Simulation summary

pristine (100) surface of TiN, reaction [C8H17S]* + MoO2Cl2 → Cl* + [C8H17S]MoO2Cl* at a full inhibitor layer of 1-octanethiol (bound by OctSH → C8H17S* + ½ H2; 5.6 per nm²), less one molecule per cell,, 1.78 nm² periodic slab model; rev-vdW-DF2//r2SCAN+rVV10 (remark: not checked against measurements; the reference layer relaxed to a lower form; the top may be a constrained point on the way into the layer; the top of the way in, as none of the reaction's own was located); transition-state energy (relative to the separated reactants) 0.15 eV
a-HfO2 slab with 6.7 surface OH per nm², reaction Hf(NMe2)4 → HfC8H24N4(H)* (in which the surface's O-H bond parts, with what it took from the surface in brackets; Hf(NMe2)4 = tetrakis(dimethylamido)hafnium) at a full inhibitor layer of FC6H4NH2 (bound by FC6H4NH2 + OH* → C6H5NF* + H2O; 3.3 per nm²), less one molecule per cell,, 1.19 nm² periodic slab model; rev-vdW-DF2//r2SCAN+rVV10 (remark: not checked against measurements; one patch of a glass that a learned potential made); reaction energy (from the separated reactants to the adsorbed products) -1.25 eV
a-Ta2O5 slab with 4.7 surface OH per nm², tricarbonyl(trimethylenemethane)ruthenium adsorbed on a full inhibitor layer of butylphosphonic acid (bound by BuPO3H2 + OH* → PC4H10O3* + H2O; 4.7 per nm²), 10 Pa gas pressure, 1.27 nm² cell; transition-state theory on optB88-vdW//r2SCAN+rVV10 (remark: not checked against measurements; one patch of a glass that a learned potential made; the slab has a lower form; with estimated vibrations); log10 of the equilibrium fractional coverage by the intact molecule, ignoring reactions (250 °C) -7.6
bare TiN(100) versus amorphous Si3N4 with 4.3 NH2 and 4.3 NH per nm², initial uptake of dicarbonyl(cyclopentadienyl)(ethyl)ruthenium with no inhibitor, precursor at 10 Pa; transition-state theory on rev-vdW-DF2//r2SCAN+rVV10 (no better than guessing on published processes) (remark: this method missed its lab check on sticking probabilities; first steps on ideal surfaces, not a film's selectivity; one patch of a glass that a learned potential made; the limits are for a further step that takes 1 s or no time; the slab has a lower form; this approach missed its lab check on selectivity; uptake on TiN(100) may be too high); lower limit of log10 of the uptake rate on TiN(100) over that on Si3N4 (150 °C) 8.5; lower limit of log10 of the uptake rate on TiN(100) over that on Si3N4 (250 °C) 7.1; lower limit of log10 of the uptake rate on TiN(100) over that on Si3N4 (350 °C) 6.0; upper limit of log10 of the uptake rate on TiN(100) over that on Si3N4 (150 °C) 10.5; upper limit of log10 of the uptake rate on TiN(100) over that on Si3N4 (250 °C) 10.6; upper limit of log10 of the uptake rate on TiN(100) over that on Si3N4 (350 °C) 8.1
wz-CoO(0001) with 5.7 bridging OH nm⁻², as a model of the native oxide on cobalt, reaction Ru(tmm)(CO)3 → C7H5O3Ru* + H* (by C-H scission, and then H2O leaves to the gas; Ru(tmm)(CO)3 = tricarbonyl(trimethylenemethane)ruthenium) at a full inhibitor layer of (dimethylamino)trimethylsilane (bound by SiMe3(NMe2) + H* → SiC3H9* + C2H7N; 2.8 per nm²), less one molecule per cell,, 10 Pa gas pressure, 1.40 nm² cell; transition-state theory on r2SCAN+rVV10 (remark: not checked against measurements; with estimated vibrations); log10 of the rate constant of desorption of the gaseous product in s⁻¹ (250 °C) 8.1; log10 of the reaction probability per collision (250 °C) -9.7
amorphous SiO2 with 4.1 OH per nm², reaction O-H* + Ru(acac)2(CO)2 → O-Ru(acac)(CO)2* + Hacac (Ru(acac)2(CO)2 = bis(acetylacetonato)dicarbonylruthenium) at a full inhibitor layer of bis(dimethylamino)dimethylsilane (bound by SiMe2(NMe2)2 + H* → SiC4H12N* + C2H7N; 2.1 per nm²), 1.45 nm² cell; optB88-vdW//r2SCAN+rVV10 (remark: not checked against measurements; one patch of a glass that a learned potential made; the slab has a lower form; the top may be a constrained point on the way into the layer); transition-state energy (relative to the separated reactants) 0.90 eV; shift of the transition-state energy by the inhibitor (inhibited less uninhibited surface, each at its best site) 1.42 eV
bare Ru(0001), reaction Ru(acac)3 → Ru(acac)2* + acac* (Ru(acac)3 = tris(acetylacetonato)ruthenium) at a full inhibitor layer of butanethiol (bound by BuSH → C4H9S* + ½ H2; 5.7 per nm²), less one molecule per cell,, 1.57 nm² cell; rev-vdW-DF2//r2SCAN+rVV10 (remark: not checked against measurements; a structure isn't fully relaxed; a surface atom is drawn up, over an unknown barrier; from a constrained structure, not a true saddle); transition-state energy (relative to the separated reactants) 5.57 eV; activation barrier (from the adsorbed state) 6.38 eV; shift of the transition-state energy by the inhibitor (inhibited less uninhibited surface, each at its best site) 8.69 eV
bare CoSi2(111), ending in a Si-Co-Si trilayer, Mo(CO)6 adsorbed, 1.10 nm² cell, gas at 10 Pa; transition-state theory on rev-vdW-DF2//r2SCAN+rVV10 (remark: not checked against measurements; a lower, reacted state exists; includes a rearrangement of the surface; the adsorbed molecule has a nearly broken bond); log10 of the equilibrium fractional coverage by the intact molecule, ignoring reactions (250 °C) -12.5
a-Al2O3 slab with 7.2 surface OH per nm², reaction [C2H5S2]* + MoCl5 → Cl* + [C2H5S2]MoCl4 at a full inhibitor layer of 1,2-ethanedithiol (bound by ethanedithiol + OH* → C2H5S2* + H2O; 2.7 per nm²), 10 Pa gas pressure, 1.11 nm² cell; transition-state theory on HSE06-D3(BJ)//r2SCAN+rVV10 (remark: not checked against measurements; one patch of a glass that a learned potential made; the separated products may be too high; the slab has a lower form; with estimated vibrations); Arrhenius activation energy of desorption of the gaseous product (400 °C) 1.33 eV; log10 of the rate constant of desorption of the gaseous product in s⁻¹ (400 °C) 9.9
bare TiN(100) versus amorphous SiO2 with 4.1 OH per nm², initial uptake of bis(N,N'-diisopropylacetamidinato)cobalt with no inhibitor, p_precursor = 10 Pa; transition-state theory on optB88-vdW//r2SCAN+rVV10 (no better than guessing on published processes) (remark: r2SCAN+rVV10 missed its lab check on sticking probabilities; first steps on ideal surfaces, not a film's selectivity; one patch of a glass that a learned potential made; the slab has a lower form; this approach missed its lab check on selectivity; uptake on SiO2 is rough; uptake on TiN(100) may be too high); log10 of the uptake rate on TiN(100) over that on SiO2 (150 °C) 0.0; log10 of the uptake rate on TiN(100) over that on SiO2 (250 °C) 0.8; log10 of the uptake rate on TiN(100) over that on SiO2 (350 °C) 2.4
a-Si2N2O with NH2, OH and NH surface densities of 1.7, 3.4 and 3.4 nm⁻², reaction N-H* + Hf(OtBu)4 → N-Hf(OtBu)3* + tBuOH (Hf(OtBu)4 = tetrakis(tert-butoxo)hafnium), 1.18 nm² periodic slab model; rev-vdW-DF2//r2SCAN+rVV10 (remark: r2SCAN+rVV10 missed its lab check on barriers; crowded by its periodic images; its edge-sharing tetrahedra may be unusually reactive; one patch of a glass that a learned potential made; the slab has a lower form); transition-state energy (relative to the separated reactants) -0.39 eV
W(110), with half a layer of O in threefold hollows (2×1), reaction Ru(EtCp)2 → C14H17Ru* + H* (by C-H scission, on the surface's metal atoms; Ru(EtCp)2 = bis(ethylcyclopentadienyl)ruthenium) at a full inhibitor layer of aniline (bound by aniline → C6H6N* + ½ H2; 3.5 per nm²), less one molecule per cell,, 1.70 nm² cell, gas at 10 Pa; transition-state theory on r2SCAN+rVV10 (remark: not checked against measurements; with estimated vibrations); Arrhenius activation energy of the reaction from the adsorbed state (250 °C) 1.17 eV; log10 of the prefactor of the reaction from the adsorbed state in s⁻¹ (250 °C) 13.5; log10 of the rate constant of the reaction from the adsorbed state in s⁻¹ (250 °C) 2.2; log10 of the reverse rate constant in s⁻¹ (250 °C) 2.3; log10 of the reaction probability per collision (250 °C) -5.6
(2×1)-reconstructed Si0.5Ge0.5(100) with each dimer atom capped by one H, MoOCl4 adsorbed, 10 Pa gas pressure, 1.22 nm² cell; transition-state theory on r2SCAN+rVV10 (remark: not checked against measurements; an electron probably moves on adsorption; one random arrangement of the alloy); log10 of the equilibrium fractional coverage by the intact molecule, ignoring reactions (250 °C) -5.0
amorphous WO3 with 4.1 OH per nm² (a model of tungsten's native oxide), reaction Mo(PhEt)2 → C16H19Mo* + H* (by C-H scission; Mo(PhEt)2 = bis(ethylbenzene)molybdenum), 1.46 nm² cell; optB88-vdW//r2SCAN+rVV10 (remark: not checked against measurements; one patch of a glass that a learned potential made); reaction energy (from the separated reactants to the adsorbed products) -0.49 eV
Ru(0001) with H at 1 ML in the fcc hollows compared to a-SiO2 with 4.1 surface OH per nm², initial uptake of tetrakis(ethylmethylamido)hafnium with no inhibitor, p_precursor = 10 Pa; transition-state theory on rev-vdW-DF2//r2SCAN+rVV10 (no better than guessing on published processes) (remark: this method missed its lab check on sticking probabilities; first steps on ideal surfaces, not a film's selectivity; one patch of a glass that a learned potential made; the slab has a lower form; this approach missed its lab check on selectivity; uptake on H-covered Ru may be too high; uptake on SiO2 may be too high); log10 of the uptake rate on H-covered Ru over that on SiO2 (150 °C) -7.3; log10 of the uptake rate on H-covered Ru over that on SiO2 (250 °C) -7.3; log10 of the uptake rate on H-covered Ru over that on SiO2 (350 °C) -7.2
bare Mo(110), reaction [C4H9S]* + Ta(NtBu)(NMe2)3 → NMe2* + [C4H9S]Ta(NtBu)(NMe2)2 (Ta(NtBu)(NMe2)3 = (tert-butylimido)tris(dimethylamido)tantalum) at a full inhibitor layer of butanethiol (bound by BuSH → C4H9S* + ½ H2; 5.9 per nm²), 1.54 nm² cell, gas at 10 Pa; transition-state theory on r2SCAN+rVV10 (remark: not checked against measurements; a surface atom is drawn up, over an unknown barrier; an inhibitor lifts off the surface, over an unknown barrier; from a constrained structure, not a true saddle; the final products' energy is unknown; with estimated vibrations); log10 of the net rate per site in s⁻¹, ignoring competing reactions (150 °C) -101.9; log10 of the net rate per site in s⁻¹, ignoring competing reactions (250 °C) -83.6; log10 of the net rate per site in s⁻¹, ignoring competing reactions (350 °C) -71.2
amorphous Si3N4 with 4.3 NH2 and 4.3 NH per nm², carrying the product of N-H* + CoCp2 → N-Co(C5H5)* + CpH, reaction Co(C5H5)* + H2 → CoH* + CpH, 1.16 nm² cell; ωB97M-V//r2SCAN+rVV10 (remark: not checked against measurements; a bond of the adsorbed molecule is much longer than in the gas; includes a rearrangement of the surface; its edge-sharing tetrahedra may be unusually reactive; one patch of a glass that a learned potential made; the precursor's own reaction is doubtful; the reference surface relaxed to a lower form; the slab has a lower form); activation barrier (from the adsorbed state) 0.96 eV
clean Cu(111), reaction [C4H3S]* + Ru(tmm)(CO)3 → [C4H3S]Ru(tmm)(CO)2* + CO (Ru(tmm)(CO)3 = tricarbonyl(trimethylenemethane)ruthenium) at a full inhibitor layer of thiophene (bound by thiophene → C4H3S* + ½ H2; 4.7 per nm²), less one molecule per cell,, 10 Pa gas pressure, 1.48 nm² cell; transition-state theory on optB88-vdW//r2SCAN+rVV10 (remark: not checked against measurements; an unconfirmed saddle; with estimated vibrations); Arrhenius activation energy of the reaction from the adsorbed state (250 °C) 1.99 eV; log10 of the rate constant of the reaction from the adsorbed state in s⁻¹ (250 °C) -6.6; log10 of the reverse rate constant in s⁻¹ (250 °C) 6.8; log10 of the reaction probability per collision (250 °C) -16.7
bare copper (111) vs. F-terminated amorphous HfO2 (6.7 F per nm²), initial uptake of (cyclopentadienyl)tris(dimethylamido)hafnium with no inhibitor, p_precursor = 10 Pa; transition-state theory on r2SCAN+rVV10 (no better than guessing on published processes) (remark: this method missed its lab check on sticking probabilities; first steps on ideal surfaces, not a film's selectivity; one patch of a glass that a learned potential made; the slab has a lower form; this approach missed its lab check on selectivity; uptake on Cu(111) may be too high; uptake on fluorinated HfO2 may be too high); log10 of the uptake rate on Cu(111) over that on fluorinated HfO2 (150 °C) 0.0; log10 of the uptake rate on Cu(111) over that on fluorinated HfO2 (250 °C) -0.1
amorphous MoO3 with 4.1 OH per nm² (a model of molybdenum's native oxide), reaction O-H* + Ru(tmm)(CO)3 → O-Ru(CO)3(tmm·H)* (Ru(tmm)(CO)3 = tricarbonyl(trimethylenemethane)ruthenium) at a full inhibitor layer of bis(dimethylamino)dimethylsilane (bound by SiMe2(NMe2)2 + H* → SiC4H12N* + C2H7N; 2.0 per nm²), less one molecule per cell,, 1.46 nm² cell, gas at 10 Pa; transition-state theory on rev-vdW-DF2//r2SCAN+rVV10 (remark: not checked against measurements; an unconfirmed saddle; one patch of a glass that a learned potential made; with estimated vibrations); log10 of the net rate per site in s⁻¹, ignoring competing reactions (150 °C) -8.6; log10 of the net rate per site in s⁻¹, ignoring competing reactions (250 °C) -7.2; log10 of the net rate per site in s⁻¹, ignoring competing reactions (350 °C) -6.3
clean Pt(111), reaction C4H7O* + H2O → butanal + OH* at a full inhibitor layer of butanal (bound by butanal → C4H7O* + ½ H2; 5.4 per nm²), 1.67 nm² periodic slab model; rev-vdW-DF2//r2SCAN+rVV10 (remark: r2SCAN+rVV10 missed its lab check on layers' densities and losses); activation barrier (from the adsorbed state) 1.63 eV; transition-state energy (relative to the separated reactants) 1.55 eV; reaction energy (from the separated reactants to the adsorbed products) 0.98 eV
hydroxylated m-ZrO2(-111), bridging OH coverage 4.5 nm⁻², HfCl4 adsorbed on a full inhibitor layer of acetic acid (bound by AcOH + OH* → C2H3O2* + H2O; 4.5 per nm²), less one molecule per cell,, 1.33 nm² periodic slab model; r2SCAN+rVV10; shortest distance from the molecule's Hf to an inhibitor's O 2.32 Å; shortest distance from the molecule's Cl to the surface's Zr 2.68 Å; shortest distance from the molecule's Hf to the surface's O 2.06 Å; height of the precursor's Hf above the undisturbed layer's top heavy atom -1.1 Å; net Bader charge of the adsorbed molecule -0.13 e
clean Ir(111), reaction Ru(EtCp)2 → Ru(EtCp)* + EtCp* (Ru(EtCp)2 = bis(ethylcyclopentadienyl)ruthenium) at a full inhibitor layer of (dimethylamino)trimethylsilane (bound by SiMe3(NMe2) → SiC5H14N* + ½ H2; 1.9 per nm²), 1.59 nm² periodic slab model; rev-vdW-DF2//r2SCAN+rVV10 (remark: not checked against measurements; the inhibitors move aside, over an unknown barrier); reaction energy (from the separated reactants to the adsorbed products) 1.81 eV
GaN(0001), with OH on three in four of the top Ga atoms and H2O on the rest, reaction O-H* + MoF6 → O-MoF5* + HF, 1.05 nm² cell, gas at 10 Pa; transition-state theory on ωB97M-V//r2SCAN+rVV10 (remark: not checked against measurements; the polar slab has an unscreened field; the slab has a lower form); Arrhenius activation energy of desorption of the gaseous product (250 °C) 0.72 eV; log10 of the rate constant of desorption of the gaseous product in s⁻¹ (250 °C) 10.2
bare NiSi(010), in the setting Pnma, whose b is the shortest axis, reaction RuCp2 → Ru(C5H5)* + C5H5* (RuCp2 = bis(cyclopentadienyl)ruthenium), 1.13 nm² cell; RPBE//r2SCAN+rVV10 (remark: not checked against measurements; the path was followed in a higher electronic state; the slab has a lower form); reaction energy (from the separated reactants to the adsorbed products, with the surface annealed) -0.70 eV
bare Ge(100), with buckled dimers (p(2×2)), reaction Si3H8 → Si2H5* + SiH3*, 1.28 nm² cell, gas at 10 Pa; transition-state theory on r2SCAN+rVV10 (remark: this method missed its lab check on sticking probabilities; a lower path may exist; with estimated vibrations); log10 of the net rate per site in s⁻¹, ignoring competing reactions (150 °C) -2.1; log10 of the net rate per site in s⁻¹, ignoring competing reactions (250 °C) -1.9; log10 of the net rate per site in s⁻¹, ignoring competing reactions (350 °C) -1.7; log10 of the net rate per site in s⁻¹, ignoring competing reactions (450 °C) -1.6
bare TiN(100) versus amorphous HfO2 with 6.7 OH per nm², initial uptake of (cyclopentadienyl)tris(dimethylamido)zirconium with no inhibitor, p_precursor = 10 Pa; transition-state theory on rev-vdW-DF2//r2SCAN+rVV10 (no better than guessing on published processes) (remark: this method missed its lab check on sticking probabilities; first steps on ideal surfaces, not a film's selectivity; one patch of a glass that a learned potential made; the limits are for a further step that takes 1 s or no time; this approach missed its lab check on selectivity; uptake on HfO2 may be too high; uptake on TiN(100) may be too high); lower limit of log10 of the uptake rate on TiN(100) over that on HfO2 (350 °C) -3.5; upper limit of log10 of the uptake rate on TiN(100) over that on HfO2 (350 °C) -2.5
Si(110), with one H on each top Si atom, reaction Si-H* + MoCl5 → Si-MoCl4* + HCl, 1.25 nm² cell; HSE06-D3(BJ)//r2SCAN+rVV10 (remark: r2SCAN+rVV10 missed its lab check on barriers; a spin crossing wasn't calculated; its electronic state is in doubt); activation barrier (from the adsorbed state) 0.62 eV; transition-state energy (relative to the separated reactants) 0.00 eV
pristine (110) surface of NiAl, reaction Ru(EtCp)2 → C14H17Ru* + H* (by C-H scission; Ru(EtCp)2 = bis(ethylcyclopentadienyl)ruthenium) at a full inhibitor layer of butanethiol (bound by BuSH → C4H9S* + ½ H2; 6.5 per nm²), less one molecule per cell,, 0.92 nm² periodic slab model; r2SCAN+rVV10 (remark: not checked against measurements; a higher saddle may lie on the way; a lower path may exist; the reference layer relaxed to a lower form); transition-state energy (relative to the separated reactants) 3.10 eV; activation barrier (from the adsorbed state) 3.86 eV; shift of the transition-state energy by the inhibitor (inhibited less uninhibited surface, each at its best site) 3.26 eV